DFT results

formula  symmetry  method  interband ε2 (0.5 eV)  interband ε2 (0.75 eV)  interband ε2 (1 eV)  interband ε2 (1.25 eV)  interband ε2 (1.5 eV)  interband ε2 (2 eV)
ScRh3  Pm-3m  DFT (r2SCAN)  23  45  79  79  62  21
Y4AuSe3  Cmmm  DFT (r2SCAN)  35  30  21  13  12  8.2